Computed values

Crystal, System, Method, Remark, Result
pristine CoSi2(111) terminated by a complete Si–Co–Si triple layer, "surface Co atom (bonded to 7 Si, and to Si of the adsorbate; 0.4 Å below the adsorbate-free surface's top heavy atom) beside intact adsorbed SiH2(NMe2)2, coverage 0.91 per nm²", RPBE ΔSCF on r²SCAN+rVV10 geometries, "its lab check passed, but had no case like this; partly dissociated, with a bond stretched by over 18%", core-level Co 2p3/2 binding-energy shift (relative to the substrate's own line) 0.09 eV
clean Co(0001), "surface Co atom (bonded to 9 Co, and to C of the adsorbate; 0.1 Å above the adsorbate-free surface's top heavy atom; one of 3 alike) beside reacted GaEt3 (split into C4H10Ga (on Co) and C2H5 (on Co)), coverage 1.19 per nm²", r²SCAN ΔSCF on r²SCAN+rVV10 geometries, "its lab check passed, but had no case like this; other products may be lower; about the mean of a spin-split line", core-level Co 2p3/2 binding-energy shift (relative to the substrate's own line) -0.06 eV; initial-state part of the Co 2p3/2 shift (relative to the substrate's own line) -0.11 eV; final-state (screening) part of the Co 2p3/2 shift (relative to the substrate's own line) 0.05 eV